First-principles data

When NbTaZr [P3m1, trigonal] ((0001) biaxial strain, ε = -3.6%) is calculated with WC, the density of states within about 0.2 eV of the Fermi level is 1.254 states/eV per atom, the mean Fermi velocity is 3.186 10⁵ m/s, the energy relative to the unstrained cell is 32.13 meV/atom and the mean in-plane stress, positive in tension is -7.427 GPa.

When TiCoNi2 [P4/mmm] (+2% biaxial strain in the (001) plane, other dimensions held) is calculated with DFT (PBEsol), the density of states within about 0.2 eV of the Fermi level is 0.833 states/eV per atom, the mean Fermi velocity is 1.929 10⁵ m/s, the spin polarisation near the Fermi level is -63.39 %, the largest spin moment on one atom is 0.613 μB, the magnetocrystalline anisotropy (positive for an easy axis) is -0.010 meV/atom and the magnetocrystalline anisotropy per volume (positive for an easy axis) is -0.136 MJ/m³.